As1 Au1 Pb1 [#156], same cell size and shape as AuSbAs; r²SCAN; min. optical phonon freq. at Γ (imag. as negative): 82.57 1/cm
Ge2 Ir1 Sr1 [#166], (0001) biaxial strain, ε = +2.25%; r²SCAN; average volume per atom: 22 Å³/atom
TiIrGe [P-6m2], +0.75% uniaxial strain along [0001]; r²SCAN; density of states N(E) averaged over approximately EF ± 0.2 eV: 0.681 states/eV per atom; average band velocity magnitude at EF: 4.129 10⁵ m/s; strain energy: 0.936 meV/atom; uniaxial tensile stress (negative in compression): 2.404 GPa
Hg1 K2 S2 Se2 Si1 [#5]; r²SCAN; E_form: -0.9 eV/atom